crystal & symmetry & theory & result \\
\hline
rhombohedral HfHTeBr & R3m & r²SCAN+rVV10 & electron density of states mass 2.6 m_e; effective density of conduction states at 300 K 1e+20 per cm³; distance to the next conduction band 0.56 eV; hole mass 0.73 m_e; hole density of states mass 2.7 m_e; effective density of valence states at 300 K 1.1e+20 per cm³ \\
monoclinic potassium indium bromide (KIn5Br6) & C2/m & r²SCAN+rVV10 & electron density of states mass 0.71 m_e; effective density of conduction states at 300 K 1.5e+19 per cm³; distance to the next conduction band 0.80 eV; hole mass 0.54 m_e; hole density of states mass 1.1 m_e; effective density of valence states at 300 K 3e+19 per cm³ \\
orthorhombic sodium lithium sulfide (NaLiS) & Pnma & r²SCAN & electron density of states mass 0.34 m_e; effective density of conduction states at 300 K 4.9e+18 per cm³; distance to the next conduction band 1.27 eV; hole mass 1.5 m_e; hole density of states mass 2.3 m_e; effective density of valence states at 300 K 8.5e+19 per cm³ \\
monoclinic Li2Fr2P2S6 & C2/m & r²SCAN+rVV10 & electron density of states mass 1.5 m_e; effective density of conduction states at 300 K 4.8e+19 per cm³; distance to the next conduction band 0.43 eV; hole mass 1.9 m_e; hole density of states mass 3.7 m_e; effective density of valence states at 300 K 1.7e+20 per cm³ \\
tetragonal Na5ICl4 & I4/m & r²SCAN+rVV10 & electron density of states mass 0.37 m_e; effective density of conduction states at 300 K 5.7e+18 per cm³; distance to the next conduction band 2.62 eV; hole mass 5.9 m_e; hole density of states mass 11 m_e; effective density of valence states at 300 K 8.8e+20 per cm³ \\
Ra2AcBiO6 & R-3 & r²SCAN & electron density of states mass 0.63 m_e; effective density of conduction states at 300 K 1.3e+19 per cm³; distance to the next conduction band 2.96 eV; hole mass 1.4 m_e; hole density of states mass 8.1 m_e; effective density of valence states at 300 K 5.8e+20 per cm³ \\
orthorhombic calcium lead telluride (Ca3PbTe4) & Cmmm & r²SCAN+rVV10 & electron density of states mass 0.64 m_e; effective density of conduction states at 300 K 1.3e+19 per cm³; distance to the next conduction band 0.01 eV; hole mass 1.2 m_e; hole density of states mass 2.8 m_e; effective density of valence states at 300 K 1.2e+20 per cm³ \\
orthorhombic AsPS3 & Ima2 & r²SCAN+rVV10 & electron density of states mass 0.85 m_e; effective density of conduction states at 300 K 2e+19 per cm³; distance to the next conduction band 0.21 eV; hole mass 0.89 m_e; hole density of states mass 3.2 m_e; effective density of valence states at 300 K 1.5e+20 per cm³ \\
monoclinic calcium zinc molybdenum oxide (Ca2ZnMoO6) & P21/c & r²SCAN & electron density of states mass 3.4 m_e; effective density of conduction states at 300 K 1.5e+20 per cm³; distance to the next conduction band 0.00 eV; hole mass 2.3 m_e; hole density of states mass 3.3 m_e; effective density of valence states at 300 K 1.5e+20 per cm³ \\
monoclinic magnesium manganese selenide (Mg4MnSe5) & C2/m & r²SCAN & electron density of states mass 0.58 m_e; effective density of conduction states at 300 K 1.1e+19 per cm³; distance to the next conduction band of its spin 0.42 eV; hole mass 0.90 m_e; hole density of states mass 2.0 m_e; effective density of valence states at 300 K 6.9e+19 per cm³ \\
K3La3US8 & R-3m & r²SCAN+rVV10 & electron density of states mass 2.9 m_e; effective density of conduction states at 300 K 1.2e+20 per cm³; distance to the next conduction band of its spin 0.21 eV; distance to the conduction bottom of the other spin 0.74 eV; hole mass 3.2 m_e; hole density of states mass 2.5 m_e \\
tetragonal magnesium zinc selenide (MgZnSe2) & I-42d & r²SCAN+rVV10 & electron density of states mass 0.18 m_e; effective density of conduction states at 300 K 1.9e+18 per cm³; distance to the next conduction band 0.82 eV; hole mass 0.94 m_e; hole density of states mass 2.5 m_e; effective density of valence states at 300 K 9.7e+19 per cm³ \\